| formula | space group | system | functional | remark | result |
|---|---|---|---|---|---|
| reaction (Cp)* → CHCHCHCHCH* on Si-terminated C49-TiSi2(021) (axes a < c < b) | - | - | optB88-vdW//rev-vdW-DF2 | not checked against measurements | Δ_rE for separately adsorbed species -0.12 eV |
| Mo | Im-3m | Mn on Mo's site at the coherent twin boundary on (112) | r²SCAN | - | magnetic moment of Mn at the site nearest the fault plane 3.35 μ_B; m_Mn away from the fault (bulk-like site) 3.35 μ_B |
| hydroxylated tetragonal SrTiO3(001), SrO-ended, with 3.3 OH that bridge two Sr and 3.3 lattice OH per nm² | - | etch step *Sr + *OH + HF(g) → *Sr-F + H2O(g) (HF turning OH into H2O, with its F going to Sr), 1.21 nm² cell | RPBE//r²SCAN+rVV10 | not checked against measurements; a better way to the gas may need less; no saddle was found; the surface is metastable, as it has a lower form | E_a,overall (largest rise from any state to a later one, incl. desorption) 0.69 eV |
| β-Ga2O3 (C2/m) with Si on 4.17% of the Ga sites (1.6×10²¹ cm⁻³) | - | periodic array of neutral dopants, site beside 4 O, at the undoped r2SCAN lattice, site symmetry m | r²SCAN | not checked against measurements | mean radius R_1 of the first coordination shell of Si 1.656 Å; smallest interatomic separation between Si and its nearest neighbors (NN) 1.650 Å; maximum Si–ligand bond length 1.661 Å; Si off-center displacement 0.02 Å; avg. NN bond length of the replaced host atom (undoped) 1.847 Å; mean linear eigenstrain of the cell 0.110 % |
| CO adsorbed on Co/Si-terminated CoSi(100) precovered with 3.8 CO per nm² | - | 1.56 nm² cell | rev-vdW-DF2 | - | q_Bader(ads) -0.21 e; ΔΦ_ads 0.09 eV; top harmonic vibrational frequency of the adsorbed species 1993 cm⁻¹ |
| an isolated pair of neutral Si and Ag atoms | - | lowest electronic state found, head-on collision, by centre-of-mass energy | scalar-relativistic r²SCAN | not checked against measurements | distance of closest approach r_0 at E = 1 eV 1.773 Å; distance of closest approach r_0 at E = 3 eV 1.673 Å; distance of closest approach r_0 at E = 10 eV 1.482 Å; distance of closest approach r_0 at E = 30 eV 1.255 Å; distance of closest approach r_0 at E = 100 eV 1.003 Å; distance of closest approach r_0 at E = 300 eV 0.779 Å |
| amorphous SiO2 with 4.1 Si-CH3 groups/nm² | - | surface Si atom (bonded to 2 O and C, and to Cl of the adsorbate; 1.9 Å below the adsorbate-free surface's top heavy atom) beside reacted HfCl4 (split into Cl3Hf (on O) and Cl (on Si)), coverage 0.69 per nm² | r²SCAN+rVV10 | one small patch, and a learned potential made the glass; other products may be lower | shortest Si–O bond length 1.62 Å; d_max(Si–O) 1.65 Å; Si-C bond distance 1.84 Å; d(Si–Cl_ads) 2.05 Å |
| amorphous phase of In-Ga-Zn-O with 1:3:2 cation stoichiometry | - | O atom (bonded to 1 In and 3 Zn; 3.24 Å from the defect) at interstitial H (charge -1; as a hydroxyl; nearest metals Ga at 2.4 Å, Zn at 2.6 Å, In at 3.0 Å, Ga at 3.1 Å and Zn at 3.3 Å) | LAK on r²SCAN geometries | such values missed their lab check; a learned potential made the glass; metals trap two of the electrons, and in HSE06 such forms are almost never as stable as charge +1; includes a lasting rearrangement of the glass | C_Q(¹⁷O) -2.89 MHz |
| Ge-doped polar orthorhombic Hf0.5Zr0.5O2 (Pca2₁) with Ge on 6.25% of cation sites | - | (111) film at +1% biaxial strain, one quasi-random Hf15Zr15Ge2O64 cell, uniform polarization reversal with oxygen crossing the cation planes, through Pbcm | HSE06 on r²SCAN+rVV10 geometries | - | calculated bandgap (at the transition state) 5.18 eV |
| B2 PdBe | - | r2SCAN structure | r²SCAN + spin-orbit coupling + Boltzmann transport with a constant mean free path | the same calculation in r2SCAN missed its lab check; the lattice has imaginary phonons at 295 K in one or more functionals; the mean Hall coefficient's sign depends on the scattering that is assumed | ordinary R_H at 295 K (low-field limit, negative if electron-like) -0.760 ×10⁻¹⁰ m³/C |
| single Ge-for-Rh substitution 0.2 Å under the mixed Al–Rh termination of RhAl(110) | - | - | RPBE on rescaled rev-vdW-DF2 geometries | the same calculation in rev-vdW-DF2 missed its lab check on pure metals | substitutional energy of Ge at the Rh site (μ_Ge and μ_Rh from the pure solids) 1.50 eV; seg. energy (ref. like site at depth 4.3 Å, negative favors this site) -2.09 eV |
| InGaZnO4 (amorphous, low density, 5.24 g/cm³) | - | nearest metal to an H on metal at an O vacancy holding one H (charge +1) | HSE06 on r²SCAN geometries | such values missed their lab check, which had only other elements; a learned potential made the glass; some sites include a lasting rearrangement of the glass | average absolute ¹¹⁵In quadrupole coupling constant C_Q over 4 sites occupied by In 265 MHz; magnitude of the ¹¹⁵In NQCC C_Q, lowest of 4 In-occupied sites 216 MHz; ¹¹⁵In nuclear quadrupole coupling constant C_Q (absolute value, maximum over 4 indium sites) 333 MHz; ¹¹⁵In NQCC (C_Q) magnitude scatter (1σ, N = 4 In sites) 53 MHz |
| InN | P63mc | S on N's site at the inversion domain boundary of the type IDB* on (10-10), charge +1 | r²SCAN | not checked against measurements | segregation energy at the site closest to the fault plane (negative = bound) -0.024 eV; E_seg at the most stable site near the fault, negative for binding -0.047 eV |
| polar orthorhombic (Pca21) Hf0.5Zr0.5O2 | - | (101) film at -1% biaxial strain, one quasi-random Hf16Zr16O64 cell, single domain, axis 1 the long one and 3 along the polarization as counted from fluorite | PBEsol | not checked against measurements | d33,f (clamped film, out-of-plane) -4.50 pm/V |
| organosilica glass (SiCOH) with equimolar CH3 and Si (model composition Si22C22O33H66) | - | reaction Si-O + H2 → Si-H + H-O of one molecule with one Si-O bond, lowest found in a search over such bonds | rev-vdW-DF2 on r²SCAN+rVV10 geometries | the same calculation in r2SCAN+rVV10 missed its lab check on reaction energies; the glass is a bond-switching model | reaction energy relative to the gas-phase molecule and the pristine glass (negative = exothermic) 0.71 eV |
| A-La2O3 | - | (H_i + Va_O) complex, charge -2, spin 3/2, on the O site with 4 La at a mean 2.39 Å, about C3v symmetry, nucleus: La with 6 O at 2.41 to 2.78 Å, with the most spin | HSE06 | the ground state is unsure | net unpaired spin inside the atomic Voronoi polyhedron 0.437 electrons; s-projected spin magnetization within the atom's PAW sphere 0.010 electrons; p-projected spin magnetization within the atom's PAW sphere 0.017 electrons; d contribution to the site's PAW-sphere spin magnetisation 0.168 electrons; f-orbital spin population in the atom's PAW sphere 0.016 electrons |
| hydroxylated cubic bixbyite In2O3(111) (3.4 bridging OH/nm²) | - | Hf atom (in Cl3Hf; bonded to 3 Cl, and to 2 O of the surface) of the adsorbed product of the step O-H* + HfCl4 → O-HfCl3* + HCl, coverage 0.56 per nm² | r²SCAN+rVV10 | the product may have lower forms | shortest Hf–Cl bond length 2.35 Å; d_max(Hf–Cl) 2.43 Å; distance from Hf to the nearest surface O atom 1.93 Å; d_max(Hf–O_surf) 2.13 Å; height along the surface normal, measured from the adsorbate-free slab's topmost heavy atom 1.6 Å |
| CHOH adsorbed on Ru(0001) precovered with 1.3 (EtCp) per nm² | - | 1.59 nm² cell | optB88-vdW//rev-vdW-DF2 | the same calculation in rev-vdW-DF2 missed its lab check on clean surfaces; an adsorbed state may be short-lived; the clean surface's cell may differ in width | shift in adsorption energy vs. the clean surface (positive if weaker) 0.12 eV |
| AlN | P63mc | ordered alloy with Mn on 1 of 8 Al sites, wurtzite structure, neutral Al7MnN8 cell of symmetry P3m1, in tension along [0001], other stresses relaxed | r²SCAN | - | ε_trans along [2-1-10] at ε_axial = +1% -0.2 %; ε_trans along [2-1-10] at ε_axial = +2.5% -0.6 %; ε_trans along [2-1-10] at ε_axial = +5% -1.2 %; ε_trans along [2-1-10] at ε_axial = +7.5% -1.6 %; ε_trans along [2-1-10] at ε_axial = +10% -1.8 %; ε_trans along [2-1-10] at ε_axial = +12.5% -2.0 % |
| dissociative electron ionisation of an isolated As(NCO)3 molecule into As(NCO)2⁺, neutral NCO and 2 outgoing electrons | - | - | r²SCAN-D4//ωB97X-D3(BJ) | not checked against measurements | reaction threshold energy from thermochemistry at 0 K 11.24 eV |
| lone Cl adatom on free-standing Cairo-pentagonal monolayer PdS2 | - | - | r²SCAN+rVV10 | such values missed their lab check | charge-state transition level (0/+1) referenced to the VBM -0.24 eV; charge-state transition level (0/+1) under the CBM 1.68 eV; ε(+1/0) vs. vacuum -6.00 eV; charge-state transition level (-1/0) referenced to the VBM 1.29 eV; charge-state transition level (-1/0) under the CBM 0.15 eV; ε(0/-1) vs. vacuum -4.47 eV |
| hydrolytic cleavage of the silicon–oxygen bond of the SiO2 model compound Si(OSiH3)2F-OSiH3 facilitated by aqueous HF | - | 3 further explicit waters, etchant at 1 mol/L, associative path | LC-ωPBE-D3(BJ)/SMD//B3LYP-D4 | this method missed its lab check | Gibbs energy of activation at 25 °C taken as the largest increase from the reactants or any preceding minimum 68.1 kJ/mol; base-10 logarithm of the per-bond Eyring rate in s⁻¹ at 25 °C and an etchant concentration of 1 mol L⁻¹ 0.9 |
| amorphous Al2O3 surface with an OH density of 7.2 nm⁻² | - | reaction [C4H12NSi]* + Ru(tmm)(CO)3 → [C4H12NSi]Ru(tmm)(CO)2* + CO (Ru(tmm)(CO)3 = tricarbonyl(trimethylenemethane)ruthenium) at a full inhibitor layer of bis(dimethylamino)dimethylsilane (bound by SiMe2(NMe2)2 + H* → SiC4H12N* + C2H7N; 1.8 per nm²), 1.11 nm² cell | r²SCAN+rVV10 | an unconfirmed saddle; one patch of a glass that a learned potential made; the slab has a lower form | reacting Ru-N distance at the transition state 2.97 Å; reacting Ru-C distance at the transition state 2.76 Å |
| NaSi6 | Cmcm | r2SCAN structure, axes a < b < c | HSE06 + Boltzmann transport with a constant mean free path | the same calculation in r2SCAN missed its lab check; so anisotropic that a polycrystal's value can lie far from the mean | ordinary R_H (B ∥ a, B → 0, 295 K) -14.0 ×10⁻¹⁰ m³/C; 295 K ordinary Hall coeff. (low field, B along b, − for electrons, + for holes) -5.28 ×10⁻¹⁰ m³/C; low-field ordinary Hall coefficient R_H at 295 K for B ∥ c 0.149 ×10⁻¹⁰ m³/C; ordinary Hall coefficient R_0 in the weak-field limit at 295 K, averaged over directions (negative for electron-like carriers) -6.39 ×10⁻¹⁰ m³/C |
| hydrogenated amorphous silicon carbide (SiC:H) with 42% H (modelled as Si40C44H60) | - | reaction Si-C + H2 → Si-H + H-C of one molecule with one Si-C bond, at one 2.1 Å bond picked for a low product, with the attacked Si bonded to 4 C, and the leaving C to 4 Si at angles of 98°, 109° and 128° to the bond | rev-vdW-DF2 on r²SCAN+rVV10 geometries | barely checked against measurements; the glass is a bond-switching model; other bonds change too; probably about 0.2 eV too low, to judge by coupled cluster on molecules | E(TS) − E(free molecule) − E(empty glass) 2.03 eV; activation energy relative to the molecule's lowest-energy state next to the bond 1.09 eV |
| antipolar o-HfO2 (Pbca) with 6.25% Mg cation substitution compensated by 3.12% vacancies on the O sublattice | - | stress-free, one quasi-random Hf30Mg2O62 cell | r²SCAN+rVV10 | - | Bader charge of Mg (average) 1.77 e; Bader charge of Hf (average) 2.72 e; Bader charge of O (average) -1.37 e |
| Cl/Si0.5Ge0.5(100)-(2×1) (one Cl per dimer atom) + 0.8 O(ads) per nm² | - | removal of one surface atom as SiO(g), 1.23 nm² cell | RPBE//r²SCAN+rVV10 | not checked against measurements; a rebuilt layer, which a real surface needn't reach; an upper bound; one random arrangement of the alloy | removal energy at the easiest site found, with any ligands taken from the surface 3.59 eV |
| Si | - | point defect S_Si | DD-RSH-CAM | unreliable, as a larger cell changes the relaxation energy greatly | mean energy of the phonons coupled to electron capture by a center of charge +2 41 meV |
| β-phase Si3N4 (0001) surface functionalized with NH2 at 6.0 groups/nm² and NH at 6.0 groups/nm² | - | etch step (*N)2(*NH)SiF + H2O(g) → (*N)2SiF(OH)···*NH2 (H2O adding across the Si-N back bond (to *NH); biaxially strained by +4%), 1.62 nm² cell | r²SCAN+rVV10 | charges from the smooth valence density | sum of the Bader charges of the atoms from the gas phase at the TS -0.17 e; net Bader charge on the atoms originating from the gas, with the products adsorbed -0.31 e |
| Li–In pair (neutral atoms, isolated) | - | lowest electronic state found, relative to the separate atoms | scalar-relativistic r²SCAN | not checked against measurements | interaction energy at a separation of 1.4 Å 7.186 eV; interaction energy at a separation of 1.5 Å 5.008 eV; interaction energy at a separation of 1.6 Å 3.456 eV; interaction energy at a separation of 1.8 Å 1.538 eV; interaction energy at a separation of 2 Å 0.439 eV; interaction energy at a separation of 2.2 Å -0.305 eV |
| bare W(110) | - | reaction HfCp(NMe2)3 → Hf(C5H5)(NMe2)2* + NMe2* (HfCp(NMe2)3 = (cyclopentadienyl)tris(dimethylamido)hafnium) at a full inhibitor layer of thiophene (bound by thiophene → C4H4S*; 2.7 per nm²), 1.48 nm² cell | r²SCAN+rVV10 | other bonds change too | net Bader charge of the reacting W atom at the TS 0.45 e; net Bader charge of the reacting Hf atom at the TS 2.31 e; net Bader charge of the reacting N atom at the TS -1.13 e |
| CoSi2 | Fm-3m | interstitial Pd | RPBE + defect scattering theory | not checked against measurements | residual resistivity increase per at.% of defects, dilute limit 6.92 μΩ cm per at.% |